DFT results

Hg2AsF [R3m]
functional: DFT (PBEsol)
density of states within about 0.2 eV of the Fermi energy: 0.228 states/eV per atom

tungsten carbide [Cmcm, #63], on the lattice of WB
functional: LAK
density of states within about 0.2 eV of the Fermi energy: 0.371 states/eV per atom
⟨vF⟩: 7.079 10⁵ m/s

WPdGe [P-62m, #189]
functional: DFT-LDA
density of states within about 0.2 eV of the Fermi energy: 0.715 states/eV per atom

Ta2Nb4CN2 [C2, #5], +1% uniaxial strain along [001], other dimensions held
functional: SCAN
density of states within about 0.2 eV of the Fermi energy: 0.310 states/eV per atom